DFT results

Q: What does r²SCAN+D3(BJ)-ATM give for IrSnSe4 (No. 10)?
A: The ΔE_f is -0.4 eV/atom.